Simulation summary

Task: estimate the LDA on r2SCAN+rVV10 geometries result for the TiN/o-HfO<sub>2</sub>/TiN stack in short circuit ((001)-oriented Pca2_1 film, Ti-terminated (111) electrodes) (8 cation planes thick, rock-salt TiN strained to fit the film, abrupt single-domain model, polarization counted from cubic fluorite, with 1 O removed for each outermost cation at its top interface, polarized toward the top interface) (remark: not checked against measurements; electrons in the film probably pin an interface's barrier).
Answer: shift of the top interface's electron barrier from the stoichiometric interface's -0.73 eV

Q: What does ωB97M-V/SMD//B3LYP-D4 give for the transition state for hydrolysis of the Nb-O bond of the NbO(OH)₂-ONbO(OH)₂ cluster model of Nb₂O₅ in water (3 further explicit waters, in pure water, hydrolysis; at this point: Nb-O breaks)?
A: The Nb-O Wiberg bond order (bond to the leaving group) is 0.04.